Calculated properties

ωB97M-V//ωB97X-D3(BJ) gives gaseous MoCl(OH)⁻ (anion of: chloro(hydroxo)molybdenum) a ground-state 2S + 1 value of 6.

ωB97M-V//ωB97X-D3(BJ) predicts that gaseous RuHF3 (name: trifluorohydridoruthenium) (remark: a ground state's spin is unsure) has a ground-state 2S + 1 value of 1.

ωB97M-V//ωB97X-D3(BJ) predicts that gaseous PdO(OH)⁺ (cation of: hydroxooxopalladium) (remark: spin-contaminated) has a ground-state 2S + 1 value of 3.

ωB97M-V//ωB97X-D3(BJ) gives gaseous MoCp2Cl⁺ (cation of: chlorobis(cyclopentadienyl)molybdenum) (remark: a ground state's spin is unsure) a ground-state 2S + 1 value of 1.